Calculated properties

AlB2N3 (Cm) (+2% biaxial strain in the (001) plane, other dimensions held) was studied in r²SCAN+rVV10, where its elastic strain energy equals 11.44 meV atom⁻¹ and its mean in-plane stress σ∥ (positive = tensile) equals 10.66 GPa.
ilmenite-type magnesium metagermanate (-3% uniaxial strain along [0001], other dimensions held) was studied in AM05, where its elastic strain energy equals 8.846 meV atom⁻¹ and its uniaxial stress (tension positive) equals -9.225 GPa.
ZrNbAs (I4/mmm) (-1.6% biaxial strain in the (001) plane) was studied in HSE06 (remark: doubtful), where its elastic strain energy equals 9.500 meV atom⁻¹.
AlBiO3 (C2/m) (-1% biaxial strain in the (001) plane) was studied in SevenNet-0 (machine-learned potential), where its elastic strain energy equals 1.067 meV atom⁻¹ and its mean in-plane stress σ∥ (positive = tensile) equals -1.350 GPa.
BaNiO3 (P63mc) (+3% uniaxial strain along [11-20]) was studied in PET-OMat-S (machine-learned potential), where its elastic strain energy equals 4.807 meV atom⁻¹ and its uniaxial stress (tension positive) equals 3.639 GPa.
Within CHGNet 0.3.0 (machine-learned potential), Ta2NiIrPt2Zn2 (C222) (-1.6% biaxial strain in the (001) plane) is found to have an elastic strain energy of 3.848 meV atom⁻¹ and a mean in-plane stress σ∥ (positive = tensile) of -2.261 GPa.
Na3Ag3Sb2 (R-3m) (-1% uniaxial strain along [0001]) was studied in LDA, where its elastic strain energy equals 0.380 meV atom⁻¹ and its uniaxial stress (tension positive) equals -0.500 GPa.
tetragonal germanium oxide (+1% uniaxial strain along [001]) was studied in PET-OMat-S (machine-learned potential), where its elastic strain energy equals 1.160 meV atom⁻¹ and its uniaxial stress (tension positive) equals 3.723 GPa.
ordered In0.6Ga0.4As0.2Sb0.8 (R3m) (-0.75% uniaxial strain along [0001]) was studied in PBEsol, where its elastic strain energy equals 0.435 meV atom⁻¹ and its uniaxial stress (tension positive) equals -0.598 GPa.
LuNi2Si2 (I4/mmm) (-1% uniaxial strain along [100]) was studied in PET-OMat-S (machine-learned potential), where its elastic strain energy equals 0.800 meV atom⁻¹ and its uniaxial stress (tension positive) equals -1.747 GPa.
β-cristobalite SiO2 (I-42d) (+3.6% shear strain between [110] and [001]) was studied in BKS (force field) (remark: doubtful), where its elastic strain energy equals 5.057 meV atom⁻¹ and its shear stress equals 2.612 GPa.
Within PBEsol, ordered Mg0.5Cd0.5Se (P-4m2) (+0.75% biaxial strain in the (100) plane) is found to have an elastic strain energy of 0.708 meV atom⁻¹ and a mean in-plane stress σ∥ (positive = tensile) of 0.559 GPa.